Simulation summary

r2SCAN predicts that HfZr2GeO8 (Cmmm) has a calculated Eg^dir of 2.897 eV.

r2SCAN predicts that FeRh4AuGa2 (P4/mmm) has a net magnetic moment μ of 0.62 μB per atom.

r²SCAN+D3(BJ) gives In₅Ag (#140) (remark: doubtful) a density of states N(E) averaged over approximately EF ± 0.4 eV of 0.343 states/eV per atom.

LDA predicts that B₂F₃I₃ (#174) (pressure: 1 GPa) has a calculated Eg^dir of 2.209 eV.

PBEsol predicts that Ga₃BP₄ (#121) (pressure: 6 GPa) has an average electron effective mass of 0.31 mₑ.

PBEsol predicts that Bi₂Ca₅O₂ (#123) (biaxially strained by +3.6% in the (001) plane, cell otherwise fixed) has a median optical transition energy of 3.345 eV, an elastic strain energy of 23.73 meV atom⁻¹ and an average in-plane normal stress (+ tensile, − compressive) of 4.287 GPa.

r2SCAN predicts that tantalum(IV) carbide (TaC) (#194) has a K0 of 268 GPa. Experimentally, TaC (rock salt, Fm-3m) has a bulk modulus of 283 GPa (single crystal, from measured single-crystal elastic constants).

r2SCAN predicts that WMo3 (Fm-3m) (at 5 GPa) has a lattice constant a of 6.275 Å, a calculated density of 12.68 g/cc, an average nearest-neighbor distance ⟨dNN⟩ of 2.717 Å and a ⟨dNN⟩ (W site, 8-fold coordination) of 2.717 Å.